Computed values

1. V_O near the Al2O3/InP(001) interface (In-terminated InP), 0.1 Å into the amorphous Al2O3 from interface 1, the upper cation-terminated (001) face of InP against Al2O3, total charge 0, reaction: the O vacancy + H2 → 2 H on its cations: HSE06 (remark: one path at one site in one model; not checked against measurements) forward barrier 0.98 eV
2. O vacancy near the interface of SiO2 on polar Al0.25Ga0.75N surfaces, 1.0 Å into the amorphous SiO2 from interface 1, the metal face, (0001), of Al0.25Ga0.75N against SiO2, total charge +2, reaction: H in the O vacancy + H on a nearby anion → the vacancy + H2: r2SCAN (remark: one path at one site in one model; the H2 is bound to the site; not checked against measurements) forward barrier 0.81 eV, reverse barrier 0.04 eV, reaction energy (final less initial state) 0.77 eV
3. normal Si-O bond near the interface of a-Al2O3 on a-SiO2, 0.4 Å into the amorphous Al2O3 from interface 1, total charge 0, reaction: among the atoms of Si-O + a free H atom, a step that breaks Al-O, Al-O and Al-O and forms Al-O and O-H: r²SCAN+rVV10 (remark: one path at one site in one model; a more direct path may be much lower; not checked against measurements) forward barrier 1.63 eV, reverse barrier 0.39 eV
4. V_O defect in the interface region of a-La2O3 on a-SiO2, 0.3 Å into the amorphous SiO2 from interface 1, total charge 0, reaction: the O vacancy + H2 → 2 H on its cations: HISS (remark: one path at one site in one model; may include a change elsewhere in the stack; not checked against measurements) forward barrier 0.07 eV, reverse barrier 1.20 eV, reaction energy (final less initial state) -1.13 eV
5. O3≡Si• dangling bond near the SiO2/Si(001) interface, 3.1 Å into the amorphous SiO2 from interface 1, total charge 0, reaction: Si-H → bare Si + H on a nearby anion: HISS (remark: one path at one site in one model; the same calculation in HSE06 missed its lab check) forward barrier 3.87 eV, reverse barrier 1.21 eV, reaction energy (final less initial state) 2.67 eV
6. regular O site near the Si4O5N2/Si(001) interface, 0.5 Å into the amorphous Si4O5N2 from interface 2, total charge +1, reaction: H in a bond of the channel → H on the interface's O: HISS (remark: one path at one site in one model; not checked against measurements) forward barrier 1.74 eV, reverse barrier 1.19 eV, reaction energy (final less initial state) 0.55 eV
7. Si3≡Si• dangling bond near the HfSiO4/Si(001) interface, 0.5 Å into the Si from interface 2, the lower (001) face of Si against HfSiO4, total charge 0, reaction: Si-H → H in one of that atom's back bonds: HISS (remark: one path at one site in one model; the same calculation in HSE06 missed its lab check) forward barrier 1.83 eV, reverse barrier 0.21 eV, reaction energy (final less initial state) 1.62 eV
8. V_O defect in the interface region of a-HfO2 on a-SiO2, 1.4 Å into the amorphous SiO2 from interface 2, total charge +1, reaction: H in the O vacancy → the vacancy + H on a nearby anion: HSE06 (remark: one path at one site in one model; an end point may not be fully relaxed; may include a change elsewhere in the stack; more than one step, with one saddle converged; the reactants have a lower arrangement; not checked against measurements) forward barrier 3.08 eV
9. Ge3≡Ge• dangling bond near the GeO2/Ge(001) interface, 0.9 Å into the Ge from interface 1, total charge 0, reaction: Ge-H + NH3 → Ge-NH2 + H2: HSE06 (remark: one path at one site in one model; a route with other bond changes is lower; an end point may not be fully relaxed; not checked against measurements) forward barrier 1.88 eV, reverse barrier 1.66 eV
10. Ge_2Si≡Ge• near SiO2 on relaxed Si0.25Ge0.75(001), 0.5 Å into the Si0.25Ge0.75 from interface 2, total charge 0, reaction: Ge• + H2O → Ge-OH + H: r²SCAN+rVV10 (remark: one path at one site in one model; the released atom ends up bonded, not free; an end point may not be fully relaxed; more than one step, with one saddle converged; not checked against measurements) forward barrier 1.81 eV
11. As dangling-bond defect (Ga2In back-bonded) in the near-interface region of the Al2O3/In0.5Ga0.5As(110) stack, 1.1 Å into the In0.5Ga0.5As from interface 2, the lower (110) face of In0.5Ga0.5As against Al2O3, total charge 0, reaction: As-H → bare As + H on a nearby anion: r2SCAN (remark: one path at one site in one model; an end point may not be fully relaxed; more than one step, with one saddle converged; the path dips below its start; not checked against measurements) forward barrier 0.89 eV
12. SiO2/Si0.75Ge0.25(001) strained to Si, Si dangling bond (backed by two Si and one Ge, a centre of the Pb family) near the interface, 0.9 Å into the Si0.75Ge0.25 from interface 1, total charge +1, reaction: Si-H → H in one of that atom's back bonds: HISS (remark: one path at one site in one model; a carrier stays in the bands, so the reacting atoms have another charge; the same calculation in HSE06 missed its lab check) forward barrier 1.83 eV, reverse barrier 0.07 eV, reaction energy (final less initial state) 1.76 eV
13. V_O near the orthorhombic Hf0.5Zr0.5O2(100)/amorphous Al2O3 interface, 1.3 Å into the amorphous Al2O3 from interface 1, total charge 0, reaction: the O vacancy + H2 → 2 H on its cations: r²SCAN+rVV10 (remark: one path at one site in one model; the H2 is bound to the site; the reactants have a lower arrangement; not checked against measurements) forward barrier 0.11 eV, reaction energy (final less initial state) -2.05 eV
14. ordinary Ga–O bond near the interface between the Al2O3 film and the GaN(0001) surface, 0.1 Å into the amorphous Al2O3 from interface 1, the Ga face, (0001), of GaN against Al2O3, total charge 0, reaction: among the atoms of Ga-O + HF, a step that breaks Ga-O, Al-F, O-H and Al-F and forms Ga-F, O-H, O-Al and O-Al: r²SCAN+rVV10 (remark: one path at one site in one model; a more direct path may be much lower; not checked against measurements) forward barrier 1.99 eV, reverse barrier 0.65 eV
15. threefold-coordinated In atom (two As neighbors, one O neighbor, one dangling bond) near the HfO2/In-terminated InAs(001) interface, 0.3 Å into the InAs from interface 1, the upper cation-terminated (001) face of InAs against HfO2, total charge 0, reaction: among the atoms of In• + HF, a step that breaks As-In and F-H and forms As-H: r²SCAN+rVV10 (remark: one path at one site in one model; a more direct path may be much lower; not checked against measurements) forward barrier 0.41 eV, reverse barrier 0.79 eV
16. a C dangling bond (backed by three Si) near the interface of Al2O3 on 4H-SiC(0001), 0.9 Å into the 4H-SiC from interface 2, the C face, (000-1), of 4H-SiC against Al2O3, total charge 0, reaction: C-H + H′2 → C-H′ + HH′: RPBE (remark: one path at one site in one model; the same calculation in HSE06 missed its lab check) forward barrier 1.30 eV, reverse barrier 1.30 eV, reaction energy (final less initial state) 0.00 eV
17. V_O defect in the interface region of a-ZrO2 on a-Al2O3, 5.4 Å into the amorphous ZrO2 from interface 1, total charge 0, reaction: the O vacancy + H2 → 2 H on its cations: HSE06 (remark: one path at one site in one model; the start was held apart, and is no minimum; the H2 is bound to the site; a doubtful saddle; no saddle lies above both ends; the climb out of an intermediate well exceeds this barrier; more than one step, with one saddle converged; not checked against measurements) forward barrier 0.00 eV
18. SiO2 on Si0.5Ge0.5(001) strained to Si, Si dangling bond (backed by two Si and one Ge, a model of the Pb1 centre) near the interface, 1.0 Å into the Si0.5Ge0.5 from interface 1, total charge 0, reaction: Si-H → bare Si + H on a nearby anion: r2SCAN (remark: one path at one site in one model; the same calculation in HSE06 missed its lab check) forward barrier 2.67 eV, reverse barrier 0.20 eV, reaction energy (final less initial state) 2.47 eV